DFT results

crystal & space group & system & functional & remark & result \\
\hline
trigonal ordered In$_{0.5}$Ga$_{0.5}$P & P3m1 & - & DFT-r2SCAN & - & harmonic average of the effective mass of holes over crystal directions 0.207 m_0 \\
LiInO2 & I41/amd & - & WC & - & harmonic average of the effective mass of holes over crystal directions 1.014 m_0 \\
tetragonal ZnGe$_2$Sn$_3$O$_6$ & P4mm & - & DFT (LDA) & - & harmonic average of the effective mass of holes over crystal directions 0.900 m_0 \\
orthorhombic ordered Ba$_{0.5}$Sr$_{0.5}$Zr$_{0.5}$Ti$_{0.5}$O$_3$ & Pmm2 & -0.75% uniaxial strain parallel to [001] & vdW-DF-C09 & doubtful & harmonic average of the effective mass of holes over crystal directions 1.197 m_0 \\
HfZrTi2O8 & Pmm2 & +3% shear strain between [001] and [010] & r2SCAN+D3(BJ)-ATM & - & harmonic average of the effective mass of holes over crystal directions 1.835 m_0; E(ε) − E(0) 1.060 meV/atom; shearing stress 0.902 GPa \\
rhombohedral ordered In$_{0.5}$Ga$_{0.5}$Se & R3m & - & PBE+D3(BJ) & - & harmonic average of the effective mass of holes over crystal directions 0.118 m_0; G$_{Hill}$ 16.96 GPa; Hill-averaged Young's modulus 42.57 GPa; C11 75.92 GPa; C12 21.80 GPa \\
ferroelectric LiNbO$_3$ & R3c & +1.5% (0001) biaxial strain, out-of-plane dimension fixed & SCAN & - & harmonic average of the effective mass of holes over crystal directions 2.078 m_0 \\
monoclinic ordered Hf$_{0.25}$Zr$_{0.5}$Ti$_{0.25}$O$_2$ & Pm & +1.2% uniaxial strain parallel to [100] & DFT-PBE & - & harmonic average of the effective mass of holes over crystal directions 2.927 m_0; E(ε) − E(0) 0.526 meV/atom; uniaxial stress (tension positive) 0.715 GPa \\
RbLiTaNbO6 & R3m & - & DFT-PBEsol & - & harmonic average of the effective mass of holes over crystal directions 1.518 m_0 \\
orthorhombic Cs$_2$S$_3$ & Cmc2$_1$ & - & DFT-PBE & - & harmonic average of the effective mass of holes over crystal directions 3.110 m_0 \\
ScInN2 & P4/mmm & +1% uniaxial strain along [110], other dimensions held & DFT (LDA) & doubtful & harmonic average of the effective mass of holes over crystal directions 0.565 m_0 \\
monoclinic GeWO$_5$ & Pm & - & DFT-PBEsol & doubtful & harmonic average of the effective mass of holes over crystal directions 2.595 m_0 \\